Simulation summary

DFT (PBEsol) predicts that AuPb (space group P21/m) has a density ρ of 14.32 g/cm³, an average nearest-neighbor distance of 2.917 Å, a lattice parameter a of 3.930 Å, a unit-cell parameter b of 4.304 Å, a c lattice constant of 5.856 Å and a conventional-cell β of 108.8 deg. Stillinger-Weber (force field) predicts that Zn4SSeTe2 (space group P3m1, No. 156) has a C44 of 27.32 GPa, a Poisson's ratio from the Hill-averaged bulk and shear moduli of 0.324, a polycrystalline longitudinal sound velocity of 5.011 km s⁻¹, a speed of sound (shear waves, polycrystal) of 2.555 km s⁻¹ and a Debye temperature derived from elastic moduli of 291.8 K. DFT (PBEsol) gives Al2IrCu3Ta2 (space group P4mm, No. 99) a resistivity ρ at 300 K of 21.6 uOhm cm. PET-OMat-S (machine-learned potential) predicts that AgYS2 (space group P2/m, No. 10) has a VRH shear modulus G of 23.69 GPa, a Hill-averaged Young's modulus of 62.15 GPa, a Poisson's ratio from the Hill-averaged bulk and shear moduli of 0.312, a polycrystalline longitudinal sound velocity of 4.343 km s⁻¹, a speed of sound (shear waves, polycrystal) of 2.272 km s⁻¹ and a Debye temperature derived from elastic moduli of 263.8 K. SCAN+rVV10 gives Te4AsP3Se2 (space group Cm) a conduction-band effective mass of 0.14 m0. DFT (r2SCAN) gives Ga3NAs2 (space group P3m1, No. 156) (under 3 GPa) a density of electronic states g(E) within roughly 0.2 eV on either side of the Fermi level of 0.077 states/eV per atom. RS-DDH predicts that Ga4MgP4S (space group R3m, No. 160) has a calculated band gap E_g of 2.09 eV. DFT (PBEsol) predicts that Ru3Nb2Mo (space group P4/mmm, No. 123) has a C33 of 338.7 GPa, a C44 of 63.66 GPa, a Poisson's ratio from the Hill-averaged bulk and shear moduli of 0.401, a polycrystalline longitudinal sound velocity of 5.625 km s⁻¹, a speed of sound (shear waves, polycrystal) of 2.285 km s⁻¹ and a Debye temperature derived from elastic moduli of 311.4 K. r2SCAN+D3(BJ) gives C3S2 (space group Cmce) (at 0.5 GPa) a minimum optical phonon frequency ω_min at the Γ point (imaginary modes negative) of 29.51 cm-1. DFT (r2SCAN) gives TlK2CsCl4 (space group P2/m, No. 10) (+2.4% biaxial strain parallel to (001), zero out-of-plane strain) (remark: without LO-TO splitting) a maximum zone-center phonon frequency (no LO-TO splitting) of 146 cm-1. HISS predicts that HgCd4SeTe4 (space group I-4m2, No. 119) has a Debye temperature derived from elastic moduli of 170.1 K. MACE-MPA-0 (machine-learned potential) predicts that CoRhCaP2 (space group I-4m2, No. 119) ([110]–[001] shear strain: +3%) (remark: without LO-TO splitting) has a maximum zone-center phonon frequency (no LO-TO splitting) of 339 cm-1. vdW-DF2 predicts that Nb4Se3S5 (space group Cm, No. 8) has a density of electronic states g(E) within roughly 0.4 eV on either side of the Fermi level of 0.581 states/eV per atom. DFT (r2SCAN) gives LaInTe2 (space group R3m) a m_h* (harmonic average over directions) of 0.263 m0. PET-OMat-S (machine-learned potential) gives Bi2S2Se (space group Pnnm, No. 58) a V/N of 30.9 Å³/atom. DFT (PBEsol) predicts that ZrSc2Ba3O9 (space group P-3m1, No. 164) has a heat of formation of -3.05 eV/atom.